DFT results

## wurtzite AlN doped with 8.33% Yb on the cation sites, 0 GPa, one Al44Yb4N48 quasirandom supercell, lowest of the unconstrained ferroelectric switching paths found, 48 formula units
HSE06 on r²SCAN+rVV10 geometries results
remark: not checked against measurements
energy barrier for polarization reversal: 71.5 meV per formula unit

## ZnO (wurtzite), Na content 25% and Ga content 25% of cation sites, 0 GPa, one Zn24Na12Ga12O48 quasirandom supercell, lowest of the unconstrained ferroelectric switching paths found, 48 formula units
HSE06 on r²SCAN+rVV10 geometries results
remark: not checked against measurements
energy barrier for polarization reversal: 29.2 meV per formula unit

## polar orthorhombic (Pca21) Hf0.5Zr0.5O2 with Al on 3.12% of the cation sites and Ta on 3.12% of the cation sites, no applied stress, one quasirandom Hf15Zr15AlTaO64 supercell, single-domain homogeneous reversal by way of the T phase (P4_2/nmc)
DFT (PBEsol) results
remark: not checked against measurements
energy barrier for polarization reversal: 46.9 meV per formula unit
ΔE between final and initial polarization states, E_final − E_initial, with dopants kept on their original sites: 0.3 meV per formula unit
P_s = ΔP/2 along the c axis: 52.2 μC cm⁻²

## wurtzite AlN doped with 41.7% Er on the cation sites, 0 GPa, one Al28Er20N48 quasirandom supercell, lowest of the unconstrained ferroelectric switching paths found, 48 formula units
DFT (PBEsol) results
remark: not checked against measurements
energy barrier for polarization reversal: 42.1 meV per formula unit